Within r²SCAN molecular dynamics, the N PKA in Si3N4 (silicon nitride) (β-Si3N4 structure, on a threefold axis, bonded to 3 Si, 182-atom cell at 0 K, kicked along [-0.81 1 -0.19 -0.42], 18° from pointing at a bonded neighbour, on a line that passes 0.6 Å from the Si atom 1.6 Å ahead, one trajectory after a recoil of 32.6 eV) is found to have a potential energy increase ΔU with respect to the ideal lattice after 26.92 fs of 17.68 eV, a potential energy increase ΔU with respect to the ideal lattice after 38.41 fs of 24.62 eV, a potential energy increase ΔU with respect to the ideal lattice after 57.92 fs of 26.12 eV, a potential energy increase ΔU with respect to the ideal lattice after 87.71 fs of 21.27 eV, a potential energy increase ΔU with respect to the ideal lattice after 130.21 fs of 19.70 eV and a potential energy increase ΔU with respect to the ideal lattice after 197.01 fs of 20.36 eV.
The Si PKA in Si (silicon) in Fd-3m, #227 (E_PKA = 17.2 eV, single run, coordination 4 Si, 144-atom box, 0 K, recoil angle ≈3° to [210] and 38° to a PKA-to-neighbor bond vector, impact parameter b = 1.4 Å for Si 3.6 Å ahead) was studied in r2SCAN meta-GGA (remark: not checked against measurements), where its highest potential energy of any trajectory frame, referenced to the ideal crystal equals 14.82 eV.